At the r2SCAN meta-GGA level, Zr2V3Ir [R-3m] shows a unit-cell parameter a of 5.182 Å and a c lattice constant of 12.78 Å.